1. orthorhombic In₃La₂Si (Pmm2): r²SCAN density of electronic states at εF 0.42 per eV per atom
2. tetragonal Ga₂CuRh₄V (P4/mmm): r²SCAN density of electronic states at εF 0.37 per eV per atom
3. Ca3Ni6PtB2 (R-3m): r²SCAN density of electronic states at εF 0.18 per eV per atom
4. tetragonal Fe₂TmGe₂ (I4/mmm): r²SCAN density of electronic states at εF 0.31 per eV per atom
5. orthorhombic Ga₂Zn₂Mg₃ (Immm): r²SCAN density of electronic states at εF 0.27 per eV per atom
6. rhombohedral GaZn₂AgSc₄ (R3̄m): r²SCAN density of electronic states at εF 0.67 per eV per atom
7. orthorhombic In₄Rh₂LaBa (Amm2): r²SCAN density of electronic states at εF 0.37 per eV per atom
8. orthorhombic CuNiNb (Immm): r²SCAN density of electronic states at εF 0.70 per eV per atom